[HSE06 + one-dimensional multiphonon theory] wurtzite GaN, Mn atom occupying a Ga lattice site next to the H interstitial, total magnetic moment 4 μB for q = +1 and 5 μB for q = 0 (remark: other routes probably dominate; such values missed their lab check badly, and real capture can be far faster): electron capture cross-section σn at 300 K via direct multiphonon emission, defect charge q = +1 before capture = 9.6e-20 cm², electron capture cross-section σn at 150 K via direct multiphonon emission, defect charge q = +1 before capture = 3.1e-20 cm², electron capture cross-section σn at 450 K via direct multiphonon emission, defect charge q = +1 before capture = 4.4e-19 cm², Cn (300 K, direct multiphonon capture, defect charge q = +1 before capture) = 2.5e-12 cm³/s, Ea of the electron capture cross section around 300 K, defect initially in charge state +1 = 0.08 eV
[HISS + one-dimensional multiphonon theory with HSE06 coupling] 4H-SiC (P63mc), Ge on Si's site next to a vacancy of C, on the hexagonal site of Si and the quasi-cubic site of C, net spin 0 μB at charge +2 and 1 μB at charge +1 (remark: the carrier changes its orbital on the way; such values missed their lab check badly, and real capture can be far faster): direct MPE hole capture cross section at 300 K (initial charge +1) = 3.3e-23 cm²
[r2SCAN + one-dimensional multiphonon theory with HSE06 coupling] wurtzite AlN (P63mc), P on Al's site, net spin 1 μB at charge -1 and 0 μB at charge -2 (remark: one charge is never the lowest (negative U); such values missed their lab check badly, and real capture can be far faster): electron capture cross-section σn at 300 K via direct multiphonon emission, defect charge q = -1 before capture = 1.4e-17 cm²
[r2SCAN + one-dimensional multiphonon theory with HSE06 coupling] c-Si, substitutional Ge impurity next to a substitutional Te impurity, total magnetic moment 1 μB for q = +1 and 0 μB for q = 0 (remark: depends on the cell's size; from an extrapolated curve; other routes probably dominate; such values missed their lab check badly, and real capture can be far faster): electron capture cross-section σn at 300 K via direct multiphonon emission, defect charge q = +1 before capture = 7e-15 cm²
[HISS + one-dimensional multiphonon theory with HSE06 coupling] monoclinic HfO2 (P21/c), interstitial W, net spin 1 μB at charge -3 and 0 μB at charge -4 (remark: one charge is never the lowest (negative U); the repulsion is overstated; such values missed their lab check badly, and real capture can be far faster): electron capture cross-section σn at 300 K via direct multiphonon emission, defect charge q = -3 before capture = 6.4e-23 cm²
[HISS + one-dimensional multiphonon theory with HSE06 coupling] alpha-Al2O3 (R-3c), As on O's site, net spin 0 μB at charge +3 and 1 μB at charge +2, in a metastable form at charge +2 (remark: it has rearranged away from the named sites; one charge is never the lowest (negative U); from an extrapolated curve; other routes probably dominate; depends on where the coupling is taken; such values missed their lab check badly, and real capture can be far faster): electron capture cross-section σn at 300 K via direct multiphonon emission, defect charge q = +3 before capture = 2.9e-21 cm²